DFT results

Task: estimate the r²SCAN result for Sn_Ga-H complex near the a-Al2O3/a-InGaZnO4 interface (z = 6.9 Å into amorphous InGaZnO4, with z = 0 at interface 1) (remark: one site in one model; shallow levels aren't counted; includes a wider rearrangement of the stack).
Answer: stable charge across the gap of amorphous InGaZnO4 2 e

Q: What does r²SCAN give for W on Ga's site with added H near the interface of amorphous SiO2 on amorphous InGaZnO4 (model 2) (4.0 Å into the amorphous InGaZnO4 from interface 1) (remark: one site in one model; shallow levels aren't counted)?
A: The stable charge across the gap of amorphous InGaZnO4 is 4 e.